First-principles data

We ran transition-state theory with Eckart tunneling on r2SCAN-D4//ωB97X-D3(BJ) on the gas-phase ligand-exchange reaction TiBr4 + SiH(CH3)3 → TiHBr3 + SiBr(CH3)3 (remark: not checked against measurements) and found that its log10 of the high-pressure-limit rate constant (cm³ molecule⁻¹ s⁻¹) at 100 °C is -28.2, its log10 of the high-pressure-limit rate constant (cm³ molecule⁻¹ s⁻¹) at 200 °C is -25.4, its log10 of the high-pressure-limit rate constant (cm³ molecule⁻¹ s⁻¹) at 300 °C is -23.5 and its log10 of the high-pressure-limit rate constant (cm³ molecule⁻¹ s⁻¹) at 400 °C is -22.1. We ran transition-state theory with Eckart tunneling on ωB97M-V//ωB97X-D3(BJ) on the gas-phase silylation Cu(acac)2 + SiH4 → Cu(SiH3)(acac) + Hacac (Hacac: acetylacetone (enol), acac: acetylacetonate) (remark: not checked against measurements) and found that its log10 of the high-pressure-limit rate constant (cm³ molecule⁻¹ s⁻¹) at 100 °C is -33.6, its log10 of the high-pressure-limit rate constant (cm³ molecule⁻¹ s⁻¹) at 200 °C is -29.1, its log10 of the high-pressure-limit rate constant (cm³ molecule⁻¹ s⁻¹) at 300 °C is -26.2 and its log10 of the high-pressure-limit rate constant (cm³ molecule⁻¹ s⁻¹) at 400 °C is -24.1. We ran transition-state theory with Eckart tunneling on PW6B95-D3(BJ)//ωB97X-D3(BJ) on the gas-phase reaction WF6 + Si(OOH)(OSiH3)3 → W(OOSi(OSiH3)3)F5 + HF (second reactant: a molecular model of a hydroperoxide; surface modeled: silica) (remark: not checked against measurements) and found that its log10 of the high-pressure-limit rate constant (cm³ molecule⁻¹ s⁻¹) at 100 °C is -26.2, its log10 of the high-pressure-limit rate constant (cm³ molecule⁻¹ s⁻¹) at 200 °C is -24.1, its log10 of the high-pressure-limit rate constant (cm³ molecule⁻¹ s⁻¹) at 300 °C is -22.7 and its log10 of the high-pressure-limit rate constant (cm³ molecule⁻¹ s⁻¹) at 400 °C is -21.7. When the silyl-transfer reaction ZnCl2 + SiH2Cl2 → Zn(SiHCl2)Cl + HCl in the gas phase is calculated with transition-state theory with Eckart tunneling on r2SCAN-D4//ωB97X-D3(BJ) (remark: not checked against measurements), the log10 of the high-pressure-limit rate constant (cm³ molecule⁻¹ s⁻¹) at 100 °C is -32.7, the log10 of the high-pressure-limit rate constant (cm³ molecule⁻¹ s⁻¹) at 200 °C is -28.6, the log10 of the high-pressure-limit rate constant (cm³ molecule⁻¹ s⁻¹) at 300 °C is -25.9 and the log10 of the high-pressure-limit rate constant (cm³ molecule⁻¹ s⁻¹) at 400 °C is -23.9. We ran transition-state theory with Eckart tunneling on ωB97M-V//ωB97X-D3(BJ) on the gas-phase reaction Si(OCH3)3(CH2CH2CH3) + SiH(OSiH3)3 → SiH(OCH3)2(CH2CH2CH3) + Si(OCH3)(OSiH3)3 (second reactant: a molecular model of a hydride; surface modeled: silica) (remark: not checked against measurements) and found that its log10 of the high-pressure-limit rate constant (cm³ molecule⁻¹ s⁻¹) at 100 °C is -28.6, its log10 of the high-pressure-limit rate constant (cm³ molecule⁻¹ s⁻¹) at 200 °C is -26.2, its log10 of the high-pressure-limit rate constant (cm³ molecule⁻¹ s⁻¹) at 300 °C is -24.6 and its log10 of the high-pressure-limit rate constant (cm³ molecule⁻¹ s⁻¹) at 400 °C is -23.4. We ran transition-state theory with Eckart tunneling on PBE0-D3(BJ)//ωB97X-D3(BJ) on the gas-phase abstraction SiBr4 + SiH3 → SiBr3 + SiH3Br and found that its log10 of the high-pressure-limit rate constant (cm³ molecule⁻¹ s⁻¹) at 100 °C is -15.4, its log10 of the high-pressure-limit rate constant (cm³ molecule⁻¹ s⁻¹) at 200 °C is -14.9, its log10 of the high-pressure-limit rate constant (cm³ molecule⁻¹ s⁻¹) at 300 °C is -14.6 and its log10 of the high-pressure-limit rate constant (cm³ molecule⁻¹ s⁻¹) at 400 °C is -14.3. We ran transition-state theory with Eckart tunneling on ωB97M-V//ωB97X-D3(BJ) on the gas-phase ligand-exchange reaction ZrCl4 + Si2H6 → ZrHCl3 + SiH3SiH2Cl (remark: not checked against measurements) and found that its log10 of the high-pressure-limit rate constant (cm³ molecule⁻¹ s⁻¹) at 100 °C is -30.2, its log10 of the high-pressure-limit rate constant (cm³ molecule⁻¹ s⁻¹) at 200 °C is -26.8, its log10 of the high-pressure-limit rate constant (cm³ molecule⁻¹ s⁻¹) at 300 °C is -24.6 and its log10 of the high-pressure-limit rate constant (cm³ molecule⁻¹ s⁻¹) at 400 °C is -23.0. When gas-phase ligand exchange between AlH(CH3)2 and SiH3N(CH3)2 to form AlH(N(CH3)2)(CH3) and SiH3CH3 is calculated with transition-state theory with Eckart tunneling on PW6B95-D3(BJ)//ωB97X-D3(BJ) (remark: not checked against measurements; overstated, as the saddle lies below the reactants), the log10 of the high-pressure-limit rate constant (cm³ molecule⁻¹ s⁻¹) at 100 °C is -17.8, the log10 of the high-pressure-limit rate constant (cm³ molecule⁻¹ s⁻¹) at 200 °C is -17.5, the log10 of the high-pressure-limit rate constant (cm³ molecule⁻¹ s⁻¹) at 300 °C is -17.3 and the log10 of the high-pressure-limit rate constant (cm³ molecule⁻¹ s⁻¹) at 400 °C is -17.1. We ran transition-state theory with Eckart tunneling on PW6B95-D3(BJ)//ωB97X-D3(BJ) on the gas-phase insertion Pt(CH3)2(cod) + SiF2 → Pt(SiF2CH3)(CH3)(cod) (cod: 1,5-cyclooctadiene) (remark: the same calculation in ωB97M-V missed its lab check on rates; overstated, as the saddle lies below the reactants; may be far slower at low pressure) and found that its log10 of the high-pressure-limit rate constant (cm³ molecule⁻¹ s⁻¹) at 100 °C is -11.1, its log10 of the high-pressure-limit rate constant (cm³ molecule⁻¹ s⁻¹) at 200 °C is -12.0, its log10 of the high-pressure-limit rate constant (cm³ molecule⁻¹ s⁻¹) at 300 °C is -12.6 and its log10 of the high-pressure-limit rate constant (cm³ molecule⁻¹ s⁻¹) at 400 °C is -13.0. When the silyl-transfer reaction SiH3N(CH3)2 + SiH2Cl2 → CH3N(CH3)SiH2SiHCl2 + H2 in the gas phase is calculated with transition-state theory with Eckart tunneling on CCSD(T)//ωB97X-D3(BJ) (remark: not checked against measurements), the log10 of the high-pressure-limit rate constant (cm³ molecule⁻¹ s⁻¹) at 100 °C is -47.7, the log10 of the high-pressure-limit rate constant (cm³ molecule⁻¹ s⁻¹) at 200 °C is -40.9, the log10 of the high-pressure-limit rate constant (cm³ molecule⁻¹ s⁻¹) at 300 °C is -36.4 and the log10 of the high-pressure-limit rate constant (cm³ molecule⁻¹ s⁻¹) at 400 °C is -33.2. We ran transition-state theory with Eckart tunneling on PBE0-D3(BJ)//ωB97X-D3(BJ) on the formation of W(N(CH3)2)Cl5 and SiH3Cl from WCl6 and SiH3N(CH3)2 by gas-phase ligand exchange (remark: not checked against measurements; part of the path wasn't followed, so the barrier may be higher) and found that its log10 of the high-pressure-limit rate constant (cm³ molecule⁻¹ s⁻¹) at 100 °C is -30.2, its log10 of the high-pressure-limit rate constant (cm³ molecule⁻¹ s⁻¹) at 200 °C is -27.2, its log10 of the high-pressure-limit rate constant (cm³ molecule⁻¹ s⁻¹) at 300 °C is -25.3 and its log10 of the high-pressure-limit rate constant (cm³ molecule⁻¹ s⁻¹) at 400 °C is -23.8. When the gas-phase silylation Ru(dmpd)2 + SiH4 → Ru(SiH3)(dmpd) + Hdmpd (Hdmpd: 2,4-dimethyl-1,3-pentadiene, dmpd: 2,4-dimethylpentadienyl) is calculated with transition-state theory with Eckart tunneling on r2SCAN-D4//ωB97X-D3(BJ) (remark: not checked against measurements; in ωB97M-V at 300 °C it's limited by the products' separation, so only an upper bound; part of the path wasn't followed, so the barrier may be higher), the log10 of the high-pressure-limit rate constant (cm³ molecule⁻¹ s⁻¹) at 100 °C is -30.7, the log10 of the high-pressure-limit rate constant (cm³ molecule⁻¹ s⁻¹) at 200 °C is -25.1, the log10 of the high-pressure-limit rate constant (cm³ molecule⁻¹ s⁻¹) at 300 °C is -21.5 and the log10 of the high-pressure-limit rate constant (cm³ molecule⁻¹ s⁻¹) at 400 °C is -19.0.